Computed values

We ran DFT (r2SCAN) on Ga2AlBP3Sb (P3m1) (+1.5% biaxial strain in the (0001) plane) and found that its N(E) within ~0.2 eV of EF is 0.103 states/eV per atom, its strain energy per atom is 4.257 meV per atom and its average in-plane normal stress (+ tensile, − compressive) is 2.377 GPa. When MnCo2Cu4Pt (Fmm2) is calculated with MACE-MPA-0 (machine-learned potential) (remark: without LO-TO splitting), the highest optical phonon frequency at Γ is 259 cm⁻¹. When Ba4O10Ti3 (I4/mmm) is calculated with DFT (r2SCAN), the volume per atom is 13.8 Å³/atom. We ran r2SCAN+rVV10 on Al2BaO6Zr (P2_1/c) (at 2.5 GPa) and found that its computed bandgap energy is 4.59 eV. When Ge2Hf3 (P4/mbm) (-1.2% biaxial strain in the (001) plane) is calculated with PET-OMAD-S (machine-learned potential), the volume per atom is 18.1 Å³/atom. When WMo3Se8 (P-6m2) (-1% biaxial strain in the (0001) plane) is calculated with GFN1-xTB (tight binding) (remark: doubtful: it relaxed to a cell whose proportions differ from the given one's by over 8%), the conduction-band effective mass is 1.01 m_e. We ran DFT (r2SCAN) on SmSb2O4Cl (P4/mmm) and found that its computed bandgap energy is 0.40 eV. When F4K2O2Te (I4/m) (on the lattice of Rb2TeO2F4) is calculated with HLE16, the conduction-band effective mass is 2.41 m_e.